First-principles data

With hybrid DFT (HSE06), we obtain for the (100) surface plane of Mn₃Ni (I4/mmm, #139) (3.5 Å slab) a magnetization M of 3.44 μB/atom. With DFT (PBEsol), we obtain for the (101) surface plane of Zr₅NiZn₄ (P4/mmm, #123) (9.6 Å slab) a DOS within ~0.2 eV of EF of 1.029 states/eV per atom. With r²SCAN+rVV10, we obtain for a niobium dopant on a titanium site (Nb_Ti) in TiPd₆In (P4/mmm, #123) (1 in every 4 substituted) a DOS within ~0.4 eV of EF of 0.365 states/eV per atom. Calculations on the (010) surface plane of La₂PtSi₂ (C2/m, #12) (4.3 Å slab) with TM yield an electron work function of 2.43 eV. Calculations on a neutral native lithium interstitial (Liᵢ) in Li₂MgRuO₄ (P2/m, #10) (32 atoms per supercell, pure elements as reference) with hybrid DFT (HSE06) (remark: doubtful: it includes the strain energy of another functional's geometry) yield a formation enthalpy of -0.56 eV. Calculations on the (111) surface plane of L12 UIr₃ (6.9 Å slab) with HSEsol yield an electron work function of 4.38 eV. Calculations on Sn₂SiGeS₄Se₄ (P1̄, #2) with rev-vdW-DF2 yield a V/N of 23.1 A^3/atom. Calculations on the (001) surface plane of TaPd₂ (I4/mmm, #139) (8.4 Å slab) with r²SCAN+SOC yield a DOS within ~0.2 eV of EF of 0.858 states/eV per atom. With hybrid DFT (HSE06), we obtain for AgCu₂PS₄ (Pmn2₁, #31) a calculated largest energy gap near the Fermi level of 2.478 eV and a calculated energy separation between the highest filled and lowest empty states of 2.478 eV. With EAM (force field), we obtain for CoNi₃Cu₂ (P4mm, #99) an elastic constant C44 of 108.8 GPa, a Poisson's ratio νH in the Hill approximation of 0.294, a speed of sound (longitudinal, polycrystalline) of 5.380 km/s, a shear sound speed (polycrystalline) of 2.904 km/s and a Debye temperature ΘD from the average sound velocity of 430.9 K. With DFT (LDA), we obtain for the (110) surface plane of RbAuC₂ (P4/mmm, #123) (6.3 Å slab) a calculated bandgap energy of 2.67 eV. With DFT (r2SCAN), we obtain for a neutral zinc-on-silver antisite (Zn_Ag) in BaAgZn₂ (R3m, #160) (32 atoms per supercell, pure elements as reference) a formation enthalpy of -0.05 eV. Calculations on a neutral Hg vacancy in HgBiAs (P3m1) (27-atom cell) with r²SCAN+SOC yield a DOS within ~0.4 eV of EF of 0.253 states/eV per atom. With r²SCAN+rVV10, we obtain for a selenium dopant on an oxygen site (Se_O) (site 3 of 3) in orthorhombic molybdic oxide (4.17% Se-doped) (remark: doubtful: the cells may differ in a second way, such as a distortion that only some of them made, so their differences needn't come from the stated change) an average distance from the dopant site to its 2 nearest neighbors of 2.489 Å and a change in cell volume per atom of 11.00 %. Calculations on the (0001) surface plane of RuRh₃ (P6₃/mmc, #194) (6.5 Å slab) with DFT (PBEsol) yield a surface formation energy of 2.59 J/m^2. With DFT (r2SCAN), we obtain for a zinc dopant on a magnesium site (Zn_Mg) in Mg₂TaPd₉ (P4/mmm, #123) (1 in every 8 substituted) a DOS within ~0.4 eV of EF of 0.651 states/eV per atom.